r²SCAN run on Au3La2Ni2 (C2/m, #12) finished: formation energy = -0.6 eV/atom
PET-MAD-S 1.6 (machine-learned potential) run on Ag2F3 (R-3c, #167), input structure in space group R-3 finished: formation energy = -1.2 eV/atom
AM05 run on Co2Si (Fm-3m, #225) (remark: doubtful: it includes the strain energy of another functional's geometry) finished: formation energy = -0.2 eV/atom [observed: Co2Si (Pnma): formation enthalpy -115 kJ/mol (298 K)]
HSE run on GeSiZr6 (P-6m2, #187) (remark: doubtful: it includes the strain energy of another functional's geometry) finished: formation energy = -0.4 eV/atom